{"formula": "orthorhombic NaBaZrF7", "sg": "Pnma, No. 62", "xc": "r²SCAN", "average electron effective mass [m_e]": 16.00}
{"formula": "tetragonal LaNiAgP2", "sg": "P4/nmm, No. 129", "xc": "HSE", "calculated Eg [eV]": 0.0}
{"formula": "triclinic CdCl6", "sg": "P-1, No. 2", "xc": "r²SCAN+rVV10", "ΔHf [eV/atom]": -0.7}
{"formula": "triclinic Na3SrB5O10", "sg": "P-1, No. 2", "xc": "r²SCAN", "single-crystal elastic constant C24 [GPa]": 6.6, "single-crystal elastic constant C25 [GPa]": 8.2, "single-crystal elastic constant C26 [GPa]": -3.6, "single-crystal elastic constant C34 [GPa]": 15.3, "single-crystal elastic constant C35 [GPa]": 17.8, "single-crystal elastic constant C36 [GPa]": 11.5}
{"formula": "Pt2ScO6", "sg": "P-31m", "xc": "r²SCAN", "Pt–O nearest-neighbor distance [Å]": 1.99, "Sc–O nearest-neighbor distance [Å]": 2.13}
{"formula": "rhombohedral La2YNi9", "sg": "R-3m, No. 166", "xc": "r²SCAN", "single-crystal elastic constant C11 [GPa]": 200, "single-crystal elastic constant C12 [GPa]": 114, "single-crystal elastic constant C13 [GPa]": 85.7, "single-crystal elastic constant C33 [GPa]": 191, "single-crystal elastic constant C44 [GPa]": 44.6, "single-crystal elastic constant C14 [GPa]": 6.0}
{"formula": "tetragonal MgPt4Zn8", "sg": "I4/mmm, No. 139", "xc": "r²SCAN", "N(EF) with SOC [per eV per atom]": 0.31, "cohesive energy with SOC [eV/atom]": 3.05}
{"formula": "tetragonal Ti4CuGa3", "sg": "P4/mmm, No. 123", "xc": "r²SCAN", "shear modulus μ [GPa]": 76.6, "Young's modulus (Y) [GPa]": 192, "ν": 0.25, "calculated density [g/cm^3]": 6.36, "bulk modulus under hydrostatic loading [GPa]": 129, "universal elastic anisotropy index": 0.58}
{"formula": "skutterudite EuFe4Sb12", "xc": "r²SCAN", "log-log slope of magnetic moment versus volume": 2.09, "bulk modulus under hydrostatic loading [GPa]": 73.4}
{"formula": "trigonal PbVSbO6", "sg": "P312, No. 149", "xc": "r²SCAN shifted to the HSE06 gap", "static index of refraction (electronic only)": 2.41, "optical dielectric constant": 5.79, "RI at 589 nm": 2.69, "birefringence in the long-wavelength limit": 0.024, "birefringence Δn at 589 nm": 0.119, "direct optical absorption onset E_onset at 1 μm⁻¹ [eV]": 2.30}
{"formula": "hexagonal La2Cu3Zn6", "sg": "P-62m, No. 189", "xc": "r²SCAN", "principal EFG component Vzz at the La site [×10²¹ V/m²]": 4.45, "lanthanum electric field gradient (EFG) asymmetry parameter": 0.00, "La NQCC (absolute value) [MHz]": 22.1, "La NQR frequency ν_NQR (highest line) [MHz]": 4.74, "principal EFG component Vzz at the Cu site [×10²¹ V/m²]": 4.89, "copper electric field gradient (EFG) asymmetry parameter": 0.06}
{"formula": "orthorhombic Sc2Rh5In", "sg": "Pbam, No. 55", "xc": "r²SCAN", "mean Bader charge on scandium atoms [e]": 1.59, "mean Bader charge on rhodium atoms [e]": -0.71, "mean Bader charge on indium atoms [e]": 0.39}
{"formula": "tetragonal La2RhZn3Ga4", "sg": "P-4m2, No. 115", "xc": "r²SCAN", "resistivity × MFP, worst axis [×10⁻¹⁶ Ω m²]": 19.2}
{"formula": "ScMg2Au2Zn2", "sg": "R-3m", "xc": "r²SCAN", "Mg NQCC (absolute value) [MHz]": 2.20, "Mg NQR frequency ν_NQR (highest line) [MHz]": 0.660, "principal EFG component Vzz at the Zn site [×10²¹ V/m²]": 8.12, "zinc electric field gradient (EFG) asymmetry parameter": 0.00, "Zn NQCC (absolute value) [MHz]": 23.9, "Zn NQR frequency ν_NQR (highest line) [MHz]": 7.18}
{"formula": "hexagonal Y3PtAl3Ge2", "sg": "P-62m, No. 189", "xc": "r²SCAN", "PDOS(EF) of yttrium 4d orbitals per eV per atom of Y": 0.61, "PDOS(EF) of platinum 5d orbitals per eV per atom of Pt": 0.40, "PDOS(EF) of aluminum 3p orbitals per eV per atom of Al": 0.32, "PDOS(EF) of germanium 4s orbitals per eV per atom of Ge": 0.045, "PDOS(EF) of germanium 4p orbitals per eV per atom of Ge": 0.17}
{"formula": "rhombohedral BaMnMo2O8", "sg": "R-3, No. 148", "xc": "r²SCAN+U", "single-crystal elastic constant C15 [GPa]": -3.6}
{"formula": "monoclinic TlPd2F8", "sg": "C2/c, No. 15", "xc": "r²SCAN", "ħω_p [eV]": 2.14, "Fermi velocity vF (rms) [×10⁵ m/s]": 3.73, "bulk resistivity × electron mean free path [×10⁻¹⁶ Ω m²]": 41.6, "lowest free-carrier plasma energy [eV]": 0.21, "highest plasma frequency ωp in any direction [eV]": 3.62, "resistivity–mean free path product along the best axis [×10⁻¹⁶ Ω m²]": 14.5}
{"formula": "ScVPt6", "sg": "P4/mmm", "xc": "r²SCAN with spin–orbit coupling", "orbital magnetic moment of vanadium with spins along c [μ_B]": 0.045, "m_orb(V) for M ∥ a [μ_B]": 0.025}
{"formula": "monoclinic BiCuF5", "sg": "C2/c, No. 15", "xc": "r²SCAN", "m*_DOS (electrons) [m_e]": 10, "effective density of states in the conduction band at 300 K [per cm³]": 8.1e+20, "energy difference from the first conduction band to the next with the same spin [eV]": 0.00, "effective mass (holes) [m_e]": 6.9, "effective hole mass for density of states calculations [m_e]": 9.9, "VB effective density of states at 300 K [per cm³]": 7.8e+20}
{"formula": "monoclinic La2ZnRhO6", "sg": "P2_1/c, No. 14", "xc": "HSE", "maximum hole effective mass over all directions [m_e]": 19, "effective hole mass for density of states calculations [m_e]": 4.3, "VB effective density of states at 300 K [per cm³]": 2.2e+20}
{"formula": "monoclinic C4H8Cl2CoO2", "sg": "C2/c, No. 15", "xc": "r²SCAN+rVV10", "single-crystal elastic constant C46 [GPa]": 5.8}
{"formula": "orthorhombic CsB3O5", "sg": "P2_12_12_1, No. 19", "xc": "r²SCAN", "m*_DOS (electrons) [m_e]": 0.55, "effective density of states in the conduction band at 300 K [per cm³]": 1e+19, "energy distance from the lowest conduction band to the next [eV]": 0.96, "effective mass (holes) [m_e]": 11, "effective hole mass for density of states calculations [m_e]": 10, "VB effective density of states at 300 K [per cm³]": 8.5e+20}
{"formula": "orthorhombic Cs2Pt(CN)4", "sg": "Imma, No. 74", "xc": "r²SCAN", "m*_DOS (electrons) [m_e]": 1.1, "effective density of states in the conduction band at 300 K [per cm³]": 2.7e+19, "energy distance from the lowest conduction band to the next [eV]": 2.03, "effective mass (holes) [m_e]": 1.7, "effective hole mass for density of states calculations [m_e]": 7.1, "VB effective density of states at 300 K [per cm³]": 4.7e+20}
{"formula": "orthorhombic KLi2BO3", "sg": "Pnma, No. 62", "xc": "r²SCAN with spin–orbit coupling", "energy separation of the spin-split valence bands [meV]": 0.00, "valence-band spin-splitting coefficient α [eV Å]": 0.00, "conduction-electron spin splitting [meV]": 0.00, "spin-splitting strength α in the conduction band [eV Å]": 0.00}